First-principles data

Li (110)/VC (110) interface; r²SCAN+rVV10; work of separation: 2.67 J m⁻²; effective work of adhesion min(W_sep, 2γ_metal): 1.10 J m⁻²; θ_c: 0 °
WAl5 (space group P6322); HSE06 + spin-orbit coupling; intrinsic thermopower at 300 K with a scattering rate proportional to the density of states: 16 μV K⁻¹
tetragonal Sc5Co2IrIn2 (space group #127); r²SCAN; Ir quadrupolar coupling constant C_Q (absolute value): 247 MHz; highest-frequency Ir NQR line: 124 MHz
AuCrTe2 (space group R-3m); r²SCAN+rVV10; electric field gradient (EFG) V_zz at gold nuclei: -42.5 ×10²¹ V/m²; (V_xx − V_yy)/V_zz at the Au site: 0.00; Au quadrupolar coupling constant C_Q (absolute value): 562 MHz; highest-frequency Au NQR line: 281 MHz
CsTlHgTe2 (space group P2/c); r²SCAN+rVV10; electric field gradient (EFG) V_zz at mercury nuclei: -57.5 ×10²¹ V/m²; (V_xx − V_yy)/V_zz at the Hg site: 0.06; Hg quadrupolar coupling constant C_Q (absolute value): 538 MHz; highest-frequency Hg NQR line: 269 MHz
rhombohedral Y2Rh3Pt (space group #166); r²SCAN; electric field gradient (EFG) V_zz at platinum nuclei: -20.5 ×10²¹ V/m²; (V_xx − V_yy)/V_zz at the Pt site: 0.00
tetragonal Y3Ir2Au (space group #123); r²SCAN; electric field gradient (EFG) V_zz at gold nuclei: 3.44 ×10²¹ V/m²; (V_xx − V_yy)/V_zz at the Au site: 0.00; Au quadrupolar coupling constant C_Q (absolute value): 45.6 MHz; highest-frequency Au NQR line: 22.8 MHz
orthorhombic Ca3Hg (space group #62); r²SCAN; electric field gradient (EFG) V_zz at mercury nuclei: 6.07 ×10²¹ V/m²; (V_xx − V_yy)/V_zz at the Hg site: 0.26; Hg quadrupolar coupling constant C_Q (absolute value): 56.8 MHz; highest-frequency Hg NQR line: 28.7 MHz
monoclinic InCrF4 (space group #12); r²SCAN + spin-orbit coupling; Cr orbital moment for magnetization along [1 0 0.05]: -0.026 μ_B
PbI2 (0001) [4H polytype] contacted by Ir2P (111); r²SCAN+rVV10 with HSE06 band edges (remark: this method failed a lab check: a barrier's change between two metals on one substrate); Schottky barrier Φ_n: 0.96 eV
tetragonal Ca2MnPd9 (space group #123); r²SCAN + spin-orbit coupling; orbital magnetic moment of manganese with spins along c: 0.013 μ_B; m_orb(Mn) for M ∥ [110]: 0.013 μ_B
Bi2Mg4O9 (space group P-3c1), W on Bi's site, in equilibrium with the phases into which the crystal would decompose; r²SCAN with HSE06 band edges (remark: further charges may be stable); formation energy at the VBM for charge state +1: -1.76 eV
MgCu2 Laves phase; revTPSS; isotropic shear modulus: 45.1 GPa; tensile modulus (isotropic): 119 GPa; ν (polycrystalline): 0.314; c11: 153 GPa; c12: 82.6 GPa; c13: 82.6 GPa [experiment: shear modulus = 36 GPa (Voigt average from measured stiffnesses), C11 = 123 GPa, C12 = 71.7 GPa]
interface between ScGa3 and InGaAs2 (001); r²SCAN with HSE06 band edges (remark: this method failed its lab check); Schottky barrier Φ_n: -0.22 eV; Schottky barrier Φ_p: 0.74 eV
SnSe2 (0001)/PbTe (100) heterojunction; r²SCAN+rVV10 with HSE06 band edges (remark: this method missed its lab check); conduction band offset (SnSe2 relative to PbTe): -0.11 eV
hexagonal Ba2SrAu6 (space group #191), Au-197 Mossbauer data; r²SCAN; Au Mössbauer ΔE_Q: 2.85 mm/s; electric field gradient (EFG) V_zz at gold nuclei: 26.8 ×10²¹ V/m²; (V_xx − V_yy)/V_zz at the Au site: 0.12
tetragonal CaMnGa3 (space group #119); r²SCAN + spin-orbit coupling; orbital magnetic moment of manganese with spins along c: 0.015 μ_B; orbital moment per Mn atom (M ∥ a): 0.012 μ_B
half-Heusler ScPdSb (space group F-43m), interstitial H; HSE; (0/-) CTL above the VBM: 0.02 eV; (0/-) CTL below the CBM: 0.45 eV
cubic EuPd3B (space group #221); r²SCAN+U; Weiss constant θ: -12 K
orthorhombic Fe3AuO (space group #63); r²SCAN + spin-orbit coupling; magnetocrystalline anisotropy coefficient: 0.57 MJ/m³; magnetocrystalline anisotropy energy: 0.074 meV per magnetic atom; magnetocrystalline anisotropy field μ₀H_A: 0.79 T; magnetic hardness parameter √(K/(μ₀M_s²)): 0.47; theoretical maximum energy product: 635 kJ/m³
orthorhombic FeRh2Ir2 (space group #71); r²SCAN; Ir quadrupolar coupling constant C_Q (absolute value): 98.0 MHz; highest-frequency Ir NQR line: 52.6 MHz
IrGe13Si17P (space group Pm); r²SCAN; electric field gradient (EFG) V_zz at iridium nuclei: -33.7 ×10²¹ V/m²; (V_xx − V_yy)/V_zz at the Ir site: 0.92; Ir quadrupolar coupling constant C_Q (absolute value): 665 MHz; highest-frequency Ir NQR line: 376 MHz
non-crystalline Sb21Te14Se65 (at.%); r²SCAN+rVV10; average CN: 2.255
tetragonal FeNi4Rh4 (space group #139); r²SCAN + spin-orbit coupling; orbital magnetic moment of iron with spins along c: 0.054 μ_B; orbital magnetic moment of rhodium with spins along c: 0.048 μ_B; orbital moment per Fe atom (M ∥ a): 0.066 μ_B; orbital moment per Rh atom (M ∥ a): 0.048 μ_B
a-W71Zr29 (at.%); r²SCAN (remark: a learned potential made the glass); Young's modulus: 128.950 GPa
rhombohedral NaGdPo2 (space group #166); r²SCAN + spin-orbit coupling; Gd orbital moment for magnetization along [0.50 1 0.60]: 0.036 μ_B; Po orbital moment for magnetization along [0.50 1 0.60]: 0.003 μ_B; orbital moment per Gd atom (M ∥ a): 0.031 μ_B; orbital moment per Po atom (M ∥ a): 0.002 μ_B
Amm2 BaTiO3(010) on R-3m KBiS2(10-14); r²SCAN+rVV10 with HSE06 band edges (remark: this method missed its lab check); conduction band offset (BaTiO3 relative to KBiS2): 0.18 eV
tetragonal ScIrPtIn (space group #119); r²SCAN; electric field gradient (EFG) V_zz at iridium nuclei: 7.65 ×10²¹ V/m²; (V_xx − V_yy)/V_zz at the Ir site: 0.00
monoclinic Ca2SnIrO6 (space group #14); r²SCAN; modulus of the Ir atomic spin moment with SO coupling: 0.13 μ_B
tetragonal Pd12Pt3Cu (space group #123); r²SCAN + spin-orbit coupling; magnetocrystalline anisotropy coefficient: -0.063 MJ/m³; magnetocrystalline anisotropy energy: -0.0063 meV per magnetic atom
a-Ti0.9Zr0.1O2–GaP interface; r²SCAN with hybrid band edges (remark: a learned potential made the glass; this method failed its lab check); conduction-edge offset (Ti0.9Zr0.1O2 relative to GaP): 0.086 eV
monoclinic Li2B2O4(OH)4 (space group #14), at 300 K; r²SCAN+rVV10; percent of heat-carrying phonon scattering due to four-phonon processes: 21; percent of lattice heat conduction due to interband phonon tunneling: 12